DFT results

CaPb5 (P4/mmm)
functional: r2SCAN
magnetic moment: 0.00 μB per atom

BaSn7S8 (Cm)
functional: r²SCAN+rVV10
magnetic moment: 0.00 μB per atom

Nb5B4N2 (Immm)
functional: r2SCAN
magnetic moment: 0.00 μB per atom

ordered BeSe0.8S0.2 (R3m)
functional: r²SCAN+rVV10
magnetic moment: 0.00 μB per atom

Ta2BS2 (P6_3/mmc)
functional: optB86b-vdW
magnetic moment: 0.00 μB per atom

monoclinic GaAlO3 (C2/m)
functional: HSE06
magnetic moment: 0.00 μB per atom

Mo5Si3C (P6_3/mcm)
functional: r2SCAN
magnetic moment: 0.00 μB per atom

MgCuSn (F-43m)
functional: r²SCAN+rVV10
magnetic moment: 0.00 μB per atom